DFT results

When a Pd atom occupying a Ti lattice site (Pd_Ti) in rutile TiO2 (space group P42/mnm) (total magnetization (μB): 1 for q = +1, 0 for q = 0) is calculated with DD-r²SCAN (remark: the same atoms are lower as another defect; depends on the cell's size; such values missed their lab check), the effective phonon energy (charge +1, along the +1/0 configuration coordinate) is 29 meV, the relaxation energy (charge 0, from the geometry of charge +1) is 1.01 eV, the Huang Rhys factor (charge 0, from the geometry of charge +1) is 28, the effective phonon energy (charge 0, along the +1/0 configuration coordinate) is 30 meV and the emission width at 0 K (electron capture at charge +1) is 0.49 eV.
We ran DFT (r2SCAN) on a N atom occupying an O lattice site paired with an O vacancy (N_O–V_O) in beta-Ga2O3 (at O sites with 4 Ga neighbors (average 2.01 Å) and 3 Ga neighbors (average 1.87 Å), spin moment 0 μB in the +3 charge state and 1 μB in the +2 charge state) (remark: the pair isn't bound at some charges; one charge would lose its carrier to a band; such values missed their lab check) and found that its effective phonon energy (charge +3, along the +3/+2 configuration coordinate) is 65 meV and its effective phonon energy (charge +2, along the +3/+2 configuration coordinate) is 34 meV.
When Ca on La's site in rhombohedral LaAlO3 (space group R-3c) (net spin 2 μB at charge +1 and 1 μB at charge 0) is calculated with HISS (remark: such values missed their lab check), the effective phonon energy (charge +1, along the +1/0 configuration coordinate) is 30 meV, the relaxation energy (charge 0, from the geometry of charge +1) is 1.37 eV, the Huang Rhys factor (charge 0, from the geometry of charge +1) is 35, the effective phonon energy (charge 0, along the +1/0 configuration coordinate) is 34 meV and the emission width at 0 K (electron capture at charge +1) is 0.59 eV.
We ran hybrid DFT (HSE06) on an O interstitial (O_i) in ordered Hf0.5Zr0.5O2 (space group Pc) (total magnetic moment 0 μB for q = +2 and 1 μB for q = +1, metastable configuration at q = +2) (remark: one charge is never the lowest (negative U); one vibration describes it poorly; such values missed their lab check) and found that its effective phonon energy (charge +2, along the +2/+1 configuration coordinate) is 59 meV, its Huang Rhys factor (charge +1, from the geometry of charge +2) is 150 and its effective phonon energy (charge +1, along the +2/+1 configuration coordinate) is 28 meV.
We ran hybrid DFT (HSE06) on Hf on Si's site next to interstitial F in α-quartz SiO2 (space group P3221) (net spin 0 μB at charge +1 and 1 μB at charge 0, in a metastable form at charge 0) (remark: it has rearranged away from the named sites; the same atoms are lower as another defect; one vibration describes it poorly; such values missed their lab check) and found that its effective phonon energy (charge +1, along the +1/0 configuration coordinate) is 25 meV, its Huang Rhys factor (charge 0, from the geometry of charge +1) is 240 and its effective phonon energy (charge 0, along the +1/0 configuration coordinate) is 27 meV.
When As on a lattice site paired with Te on a lattice site (As_Si–Te_Si) in Si (total magnetization (μB): 1 for q = +2, 0 for q = +1) is calculated with DFT (r2SCAN) (remark: it has rearranged away from the named sites; the pair isn't bound at some charges; one vibration describes it poorly; one charge would lose its carrier to a band; such values missed their lab check), the effective phonon energy (charge +2, along the +2/+1 configuration coordinate) is 12 meV, the Huang Rhys factor (charge +1, from the geometry of charge +2) is 20, the effective phonon energy (charge +1, along the +2/+1 configuration coordinate) is 12 meV and the emission width at 0 K (electron capture at charge +2) is 0.06 eV.
When a Ge vacancy paired with H in an interstitial position (V_Ge–H_i) in zinc-blende Si0.5Ge0.5 (ordered alloy, total magnetic moment 1 μB for q = 0 and 0 μB for q = -1) is calculated with DFT (r2SCAN) (remark: the same atoms are lower as another defect; the spin is unsure; a lower electronic state was found; such values missed their lab check), the effective phonon energy (charge 0, along the 0/-1 configuration coordinate) is 13 meV, the relaxation energy (charge -1, from the geometry of charge 0) is 0.29 eV, the Huang Rhys factor (charge -1, from the geometry of charge 0) is 21 and the effective phonon energy (charge -1, along the 0/-1 configuration coordinate) is 14 meV.
We ran HISS on Y on Hf's site next to interstitial H in monoclinic HfO2 (space group P21/c) (net spin 1 μB at charge +1 and 0 μB at charge 0) (remark: such values missed their lab check) and found that its effective phonon energy (charge +1, along the +1/0 configuration coordinate) is 26 meV, its relaxation energy (charge 0, from the geometry of charge +1) is 1.49 eV, its Huang Rhys factor (charge 0, from the geometry of charge +1) is 46, its effective phonon energy (charge 0, along the +1/0 configuration coordinate) is 28 meV and its emission width at 0 K (electron capture at charge +1) is 0.55 eV.